β-Si3N4 in P63/m, Al on Si's site, in its lowest form at each charge by DFT (r2SCAN) (remark: not checked against measurements) => relaxation volume (charge -1, Fermi level at the valence band top) 4.7 Å³, relaxation volume (charge -1, Fermi level at the conduction band bottom) 2.4 Å³, slope of the formation energy with tensile biaxial strain in the (001) plane (charge -1, Fermi level at the valence band top) -99 meV/%, slope of the formation energy with tensile strain under uniaxial stress along [100] (charge -1, Fermi level at the valence band top, minimum over orientations) -43 meV/%, slope of the formation energy with tensile strain under uniaxial stress along [100] (charge -1, Fermi level at the valence band top, maximum over orientations) -13 meV/%
4H-SiC in P63mc, B_C–O_i, in its lowest form at each charge by DFT (r2SCAN) (remark: not checked against measurements) => relaxation volume (charge +1, Fermi level at the valence band top) 12.5 Å³, relaxation volume (charge +1, Fermi level at the conduction band bottom) 12.8 Å³, slope of the formation energy with tensile biaxial strain in the (001) plane (charge +1, Fermi level at the valence band top) -414 meV/%, slope of the formation energy with tensile strain under uniaxial stress along [100] (charge +1, Fermi level at the valence band top, minimum over orientations) -187 meV/%, slope of the formation energy with tensile strain under uniaxial stress along [100] (charge +1, Fermi level at the valence band top, maximum over orientations) -123 meV/%
C in Fd-3m, Se_C, in its lowest form at each charge by hybrid DFT (HSE06) => relaxation volume (charge +1, Fermi level at the valence band top) 11.9 Å³, relaxation volume (charge +1, Fermi level at the conduction band bottom) 12.8 Å³, slope of the formation energy with tensile biaxial strain in the (001) plane (charge +1, Fermi level at the valence band top) -615 meV/%, slope of the formation energy with tensile strain under uniaxial stress along [110] (charge +1, Fermi level at the valence band top, minimum over orientations) -368 meV/%, slope of the formation energy with tensile strain under uniaxial stress along [110] (charge +1, Fermi level at the valence band top, maximum over orientations) -241 meV/%
ZrSi2 in Cmcm, F_i by DFT (r2SCAN) (remark: a host atom left its site as it relaxed) => relaxation volume (216-site supercell) 15.1 Å³, distance from the defect atom to the nearest Si atom 1.71 Å, Bader charge of the F defect atom -0.97 e
quartz (SiO2) in P3221, Au_i, in its lowest form at each charge by DFT (r2SCAN) (remark: not checked against measurements) => relaxation volume (charge +1, Fermi level at the valence band top) 21.4 Å³, relaxation volume (charge +1, Fermi level at the conduction band bottom) 36.3 Å³, slope of the formation energy with tensile biaxial strain in the (001) plane (charge +1, Fermi level at the valence band top) -100 meV/%, slope of the formation energy with tensile strain under uniaxial stress along [100] (charge +1, Fermi level at the valence band top, minimum over orientations) -52 meV/%, slope of the formation energy with tensile strain under uniaxial stress along [100] (charge +1, Fermi level at the valence band top, maximum over orientations) -21 meV/%
wurtzite GaN in P63mc, Re_Ga, in its lowest form at each charge by hybrid DFT (HSE06) (remark: not checked against measurements) => relaxation volume (charge +1, Fermi level at the valence band top) 4.2 Å³, relaxation volume (charge +1, Fermi level at the conduction band bottom) 10.3 Å³, slope of the formation energy with tensile biaxial strain in the (001) plane (charge +1, Fermi level at the valence band top) -139 meV/%, slope of the formation energy with tensile strain under uniaxial stress along [100] (charge +1, Fermi level at the valence band top, minimum over orientations) -56 meV/%, slope of the formation energy with tensile strain under uniaxial stress along [100] (charge +1, Fermi level at the valence band top, maximum over orientations) -43 meV/%
monoclinic Ga2O3, Rh_Ga, in its lowest form at each charge by DD-r2SCAN (remark: not checked against measurements) => relaxation volume (charge 0) 2.4 Å³, slope of the formation energy with tensile biaxial strain in the (001) plane (charge 0) -49 meV/%, slope of the formation energy with tensile strain under uniaxial stress along [100] (charge 0) -9 meV/%
HfSiO4 in I41/amd, Cu on Hf's site, in its lowest form at each charge by DD-r2SCAN (remark: not checked against measurements) => relaxation volume (charge -1, Fermi level at the valence band top) -2.6 Å³, relaxation volume (charge -1, Fermi level at the conduction band bottom) -6.5 Å³
monoclinic HfO2 in P21/c, interstitial Ir, in its lowest form at each charge by hybrid DFT (HSE06) (remark: not checked against measurements) => relaxation volume (charge +2, Fermi level at the valence band top) 10.3 Å³, relaxation volume (charge +2, Fermi level at the conduction band bottom) 10.4 Å³
tetragonal GeO2, Cu_Ge, in its lowest form at each charge by DFT (r2SCAN) (remark: not checked against measurements) => relaxation volume (charge 0) 2.2 Å³
Si-I, Hf_i, in its lowest form at each charge by hybrid DFT (HSE06) (remark: the spin is unsure) => relaxation volume (charge +2, Fermi level at the valence band top) 16.4 Å³, relaxation volume (charge +2, Fermi level at the conduction band bottom) 10.7 Å³, slope of the formation energy with tensile biaxial strain in the (001) plane (charge +2, Fermi level at the valence band top) -126 meV/%, slope of the formation energy with tensile strain under uniaxial stress along [110] (charge +2, Fermi level at the valence band top, minimum over orientations) -65 meV/%, slope of the formation energy with tensile strain under uniaxial stress along [110] (charge +2, Fermi level at the valence band top, maximum over orientations) -53 meV/%
Re2Al in I4/mmm, Al_Re by DFT (r2SCAN) => relaxation volume (96-site supercell) 1.1 Å³, Bader charge of the antisite Al atom 1.71 e